Simulation summary

When vacancy-mediated Y diffusion in nickel monoaluminide (NiAl) (Pm3̄m) (on the Al sublattice, in a pair with one Al vacancy) is calculated with RPBE on r2SCAN geometries (remark: not checked against measurements; activation energies built on it missed their lab check), the Em (3D) is 2.13 eV and the maximum saddle-point energy of the dopant-moving jumps, with the lowest dopant–vacancy pair as zero is 2.13 eV.
When the reaction N-H* + SiH3(NiPr2) → N-SiH3* + HNiPr2 (first ligand exchange) on AlN(101̄0) fully covered by NH₂ on the top Al sites and H on the top N sites, one per site (in-plane supercell area 0.93 nm²) is calculated with HSE06-D3(BJ)//r2SCAN+rVV10 (remark: r2SCAN+rVV10 missed its lab check on barriers; a higher saddle may lie on the way), the activation barrier, largest rise from a minimum to a saddle is 0.78 eV, the TS energy vs. separated reactants is 0.19 eV and the barrier of the reverse reaction, largest rise from a local minimum to a saddle point is 0.86 eV.
When the reaction Rh(EtCp)(cod)(g) + 9/2 CH3OH(g) → Rh(s) + 15/2 C2H4(g) + 9/2 HCHO(g) (cod: 1,5-cyclooctadiene) is calculated with rev-vdW-DF2 (remark: this method missed its lab check, putting depositions too far uphill), the electronic energy of reaction is 7.89 eV, the reaction free energy at 200 °C with each gas at 1 bar is 1.71 eV, the reaction free energy at 300 °C with each gas at 1 bar is 0.60 eV and the reaction free energy at 400 °C with each gas at 1 bar is -0.49 eV.
When Al₃Hf (I4/mmm) (off-stoichiometric, +0.2 at.% Al, Strukturbericht D0_22) is calculated with RPBE + dilute-defect thermodynamics (remark: the same calculation in r2SCAN missed its lab check on diffusion in compounds), the Q_eff (Al vacancy, ∥ c, 300 °C), formation plus migration is 3.52 eV, the Q_eff ∥ c (300 °C, Al antisite-vacancy pair, formation + migration) is 4.34 eV, the Q_eff ∥ c (300 °C, Hf antisite-vacancy pair, formation + migration) is 6.67 eV and the Ea,eff for Al_i-mediated diffusion along [001] at 300 °C (formation + migration) is 1.76 eV.
When an O dangling bond (backed by one Si) with added H near the interface of SiO2 on Si0.5Ge0.5(001) strained to Si (5.5 Å into the a-SiO₂ from interface 1) is calculated with r2SCAN (remark: one site in one model; a lower structure may be missing; the same calculation in HSE06 missed its lab check), the H binding energy Eb (free-atom reference, EF at the Si₀.₅Ge₀.₅ VBM, positive = bound) is 4.47 eV, the energy gain on capture of a neutral H atom from vacuum (Fermi level at the centre of the Si₀.₅Ge₀.₅ gap, positive if exothermic) is 4.26 eV and the binding energy relative to an isolated H atom with the Fermi level at the conduction band minimum of Si₀.₅Ge₀.₅ (positive = bound) is 4.05 eV.
We ran HSE06 ΔSCF on r2SCAN geometries on an In atom (with a share of the trapped electrons; neighbours O at 2.11, 2.21, 2.29 and 2.35 Å; nearest metal Zn at 2.64 Å; 1.54 Å from the defect) at an O vacancy (charge 0; the missing O was bonded to 2 In and 2 Zn; nearest metals In at 1.5 Å, Zn at 1.9 Å, Zn at 2.4 Å, In at 2.5 Å and Zn at 2.9 Å) in amorphous In-Zn mixed oxide with a molar In-to-Zn ratio of 1:2 (remark: not checked against measurements; a learned potential made the glass; includes a lasting rearrangement of the glass) and found that its In 3d core-level binding energy shift relative to the In average in the defect-free film is -0.36 eV.
We ran r2SCAN+rVV10 on initially bare 4H-SiC(11-20), after adsorbing 14.9 F per nm² (1.07 nm² cell) (remark: a rebuilt layer, which a real surface needn't reach; this method missed its lab check on level shifts) and found that its shift of the vacuum level from the unmodified surface, relative to the potential deep in the slab is 1.98 eV.
We ran transition-state theory on RPBE on an isolated Co atom on Cu(100) precovered with 1/4 monolayer of Cl (remark: not checked against measurements; the added element's arrangement is assumed; the prefactor is assumed, and may be tenfold off) and found that its surface-diffusion hop rate per path, lowest-barrier direction, 25 °C is 3.4e+08 s⁻¹, its surface-diffusion hop rate per path, lowest-barrier direction, 100 °C is 3.1e+09 s⁻¹, its surface-diffusion hop rate per path, lowest-barrier direction, 250 °C is 4.1e+10 s⁻¹ and its surface-diffusion hop rate per path, lowest-barrier direction, 400 °C is 1.8e+11 s⁻¹.
We ran ωB97X-D3(BJ) on the transition state of the gas-phase ligand exchange Rh(Me-amd)(CO)2 + SiH2Cl2 → RhCl(CO)2 + SiH2ClN(C(CH3)(NCH3))(CH3) (singlet path; Me-amd: N,N'-dimethylacetamidinate) and found that its breaking Rh–N bond length is 2.08 Å, its Rh–N Mayer BO (bond being broken) is 0.64, its breaking Si–Cl bond length is 2.19 Å, its Si–Cl Mayer BO (bond being broken) is 0.93, its d(Rh–Cl) of the forming bond is 3.21 Å and its Mayer bond order between the bond-forming Rh and Cl atoms is 0.13.
When the surface step AlH₃I* + ZrI₃* → ZrHI₃* + AlH₂I* at the Al-terminated (110) facet of D0_23-type ZrAl₃ is calculated with optB88-vdW//rev-vdW-DF2 (remark: this method puts whole depositions too far uphill), the surface reaction energy ΔE, each adsorbate in its own cell is -0.68 eV.
We ran r2SCAN+rVV10//rev-vdW-DF2 on RuCl2(CO)3 adsorbed on Al-terminated RuAl(100) precovered with 3.7 Cl per nm² (1.07 nm² cell) (remark: the same calculation in rev-vdW-DF2 missed its lab check on clean surfaces; the search may have missed a lower arrangement of the layer) and found that its energy of adsorption (negative = exothermic) is -4.33 eV.
We ran r2SCAN+rVV10 with HSE06 band edges on a Mn interstitial defect (Mnᵢ) in GeAsSe (Pnna) (remark: a lower state may be missing; a charge may not be stable) and found that its ZPL (h⁺ capture at q = +1) is 1.53 eV, its Franck–Condon shift for hole capture at charge +1 is 0.86 eV, its average phonon energy for hole capture in charge state +1 is 15 meV, its Huang–Rhys factor S (lower bound, hole capture, q = +1) is 57.9, its ΔEb (classical, nonradiative hole capture, q = +1) is 0.13 eV and its full width at half maximum of the emission band at room temperature for hole capture at charge +1 is 0.50 eV.
We ran HSE06 on F on O's site next to Ti on Hf's site in monoclinic HfO2 (P21/c) (charge 0, spin 1/2, on the O site with 3 Hf at a mean 2.08 Å, about C1 symmetry, nucleus: Ti with 6 O at 2.00 to 2.32 Å and 1 F at 2.21 Å, part of the defect and with the most spin) (remark: transition-metal guests' couplings missed their lab check; the orbital term is left out, and may be large) and found that its ⁴⁷Ti anisotropic hyperfine coupling b (A∥ = a + 2b) is 18.2 MHz.
When the Sc-F pair (Sc_Hf–F_O) in ordered Hf₀.₅Zr₀.₅O₂ (Pc) (polar orthorhombic phase, Hf and Zr in alternate (001) planes, charge +1, spin 1/2, on the O site with 2 Hf and 1 Zr at a mean 2.11 Å, about C1 symmetry, nucleus: F with 1 Sc at 2.15 Å, 1 Hf at 2.26 Å and 1 Zr at 2.27 Å, part of the defect, 2.95 Å from the atom with the most spin) is calculated with DD-PBE0 on HSE06 geometries (remark: a lower, rearranged state exists), the a_iso(¹⁹F) is -2.39 MHz, the ¹⁹F dipolar hyperfine coupling T (A∥ = A_iso + 2T) is 1.86 MHz and the net spin within the atom's Voronoi cell is -0.001 electrons.
When the gas-phase dissociative electron attachment e⁻ + Co(C2Me2)(CO)2(NO) → Co(C2Me2)(CO)2⁻ + NO (C2Me2: 2-butyne) is calculated with B2GP-PLYP-D3(BJ)//ωB97X-D3(BJ) (remark: not checked against measurements; the double hybrid and the other functionals disagree), the thermochemical threshold at 0 K is -3.10 eV.
When interstitial Sb in Ta2N (P-31m) is calculated with optB86b-vdW on r2SCAN geometries (remark: not checked against measurements), the dissolution energy of Sb, referenced to bulk Sb is 8.76 eV.
We ran r2SCAN+rVV10 on the etch step Cl2(g) → 2 Cl (each on 1 Ge) (Cl2 breaking its Cl-Cl bond) on bare Ge(111), with adatoms and rest atoms (2×2) (1.66 nm² cell) (remark: not checked against measurements) and found that its energy of the product state with respect to the non-interacting reactants is -4.12 eV.
We ran LAK on r2SCAN geometries on heavily doped ZnTe (F-43m) with 3.12% substitution of Zn by Li ([Li] = 5.6×10²⁰ cm⁻³) (periodic dopant array, charge state q = 0, cell fixed to the undoped r2SCAN+rVV10 lattice, no SOC) (remark: not checked against measurements) and found that its hole Fermi energy Ev − EF of the undoped host at equal hole density in the rigid-band approximation is 0.161 eV and its N(EF) of the undoped host with rigid bands at the same hole concentration is 5.2e+21 per eV per cm³.
We ran optB88-vdW on rev-vdW-DF2 geometries on an ordered monolayer of the phosphonic acid C6H7O3P (R-PO(OH)2 → RPO3H* + ½ H2, R = phenyl) on unmodified rhenium (0001) (remark: not checked against measurements; a small difference, which magnifies errors) and found that its energy change per molecule added on taking the packing density from 3.81 to 4.36 per nm² (negative if energy is released) is -3.4 eV and its energy change per molecule added on taking the packing density from 4.36 to 5.08 per nm² (negative if energy is released) is -3.5 eV.
We ran HSE06 on r2SCAN geometries on an O atom (bonded to 1 In and 2 Ga; 2.49 Å from the defect) at an O vacancy with one H 2.1 Å away (charge -1; as H on metal; the missing O was bonded to 1 In and 2 Ga; the metals nearest to the vacant site are Ga at 1.4 Å, In at 1.7 Å, Ga at 2.5 Å, Ga at 3.4 Å and Ga at 3.4 Å) in amorphous In-Ga mixed oxide with a molar In-to-Ga ratio of 1:1 (remark: such values missed their lab check; a learned potential made the glass; the structure isn't a minimum in HSE06; metals trap two of the electrons, and in HSE06 such forms are almost never as stable as charge +1) and found that its ¹⁷O NMR quadrupolar coupling parameter C_Q is 6.11 MHz.
When As on Ge's site next to a vacancy of O in rutile GeO2 (P42/mnm) (charge 0, spin 1/2, about Cs symmetry, nucleus: Ge with 5 O at 1.87 to 1.96 Å, with the most spin) is calculated with r2SCAN on HSE06 geometries (remark: this charge is never the stable one), the germanium-73 quadrupole coupling constant (QCC) is 27.3 MHz and the net spin within the atom's Voronoi cell is 0.387 electrons.
We ran HSE06 on r2SCAN geometries on an O atom (bonded to 3 Ga; 3.09 Å from the defect) at interstitial H (charge +1; as a hydroxyl; nearest metals Ga at 2.4 Å, Ga at 2.5 Å, Ga at 2.9 Å, Ga at 3.1 Å and Zn at 3.3 Å) in amorphous Ga-Zn mixed oxide with a molar Ga-to-Zn ratio of 5:1 (remark: such values missed their lab check; a learned potential made the glass) and found that its ¹⁷O NMR quadrupolar coupling parameter C_Q is 6.42 MHz.
When Al(acac)(CH₃)₂* → Al(acac)(CH₃)* + CH₃* on Ni(111) (acac: acetylacetonate) is calculated with RPBE//rev-vdW-DF2 (remark: this method puts whole depositions too far uphill; a pose with a barely broken bond is lower), the surface reaction energy ΔE, each adsorbate in its own cell is -0.55 eV.
When the band of the torsion of NH2 bonded to Hf (mixed with the bend of OH bonded to Hf and Si; one mode per cell) at the reacting site after the step O-HfBr3* + NH3 → O-HfBr2(NH2)* + HBr (earlier: HfBr4 binds at O-H and loses Br as HBr) on alpha-cristobalite SiO₂ (101) surface carrying 4.9 × 10¹⁴ single silanols/cm² (1.6 nm² per periodic cell) is calculated with PBEsol (remark: not checked against measurements; another conformer than in r2SCAN+rVV10; the product may have lower forms; less sure, as it couples to atoms that were held), the IR intensity per cell from the dynamic dipole normal to the surface is 5.3 km/mol.